{"compound": "(11-20) AgIn3 surface", "space_group": "P-6m2, No. 187", "system": "8.1 Å film", "method": "DFT (PBEsol)", "remark": "doubtful: the cells may differ in a second way, such as a distortion that only some of them made, so their differences needn't come from the stated change", "workfunction [eV]": 4.01}
{"compound": "(0 0 1) Hf6MnZn5 surface", "space_group": "Immm, No. 71", "system": "6.8 Å film", "method": "DFT (PBEsol)", "workfunction [eV]": 4.45}
{"compound": "(1 1 0) rock salt scandium monoselenide surface", "space_group": "Fm-3m, No. 225", "system": "9.5 Å film", "method": "HSE06 hybrid DFT", "workfunction [eV]": 3.03}
{"compound": "YWO4", "space_group": "Cmmm", "system": "(010) surface, 10.3 Å film", "method": "DFT-LDA", "workfunction [eV]": 4.27}
{"compound": "(1 0 0) YPt2Cu2 surface", "space_group": "I4/mmm, No. 139", "system": "5.6 Å film", "method": "mTASK", "remark": "doubtful", "workfunction [eV]": 3.15}
{"compound": "Y2HfGa2", "system": "thin (100)-oriented layer, about 14 Å thick (on the ordered crystal's own axes), with Pb for the outermost Ga", "method": "HSE06 hybrid DFT", "workfunction [eV]": 3.47}
{"compound": "(1 1 0) Ta3Ru surface", "space_group": "Fm-3m, No. 225", "system": "4.5 Å film", "method": "HSE06 hybrid DFT", "workfunction [eV]": 4.44}
{"compound": "(1 1 0) IrPtGe4 surface", "space_group": "I4_1/amd, No. 141", "system": "4.2 Å film", "method": "HSE06 hybrid DFT", "workfunction [eV]": 4.54}
{"compound": "SrPdAgSi2", "space_group": "I-4m2", "system": "(100) surface, 6.5 Å film", "method": "r2SCAN+rVV10", "workfunction [eV]": 3.92}
{"compound": "VMn3Te8", "space_group": "R-3m, No. 166", "system": "nanosheet, 2 layers", "method": "vdW-DF-C09", "workfunction [eV]": 4.85}
{"compound": "ZrVSb", "system": "thin (100)-oriented layer, about 8 Å thick (on the ordered crystal's own axes), with P for the outermost Sb", "method": "r2SCAN meta-GGA", "remark": "doubtful: the cells may be in different spin or electronic states, so their differences needn't come from the stated change", "workfunction [eV]": 3.77}
{"compound": "(0 1 0) Pd5NiGeSi2 surface", "space_group": "Amm2, No. 38", "system": "22.5 Å film", "method": "HSE06 hybrid DFT", "workfunction [eV]": 4.61}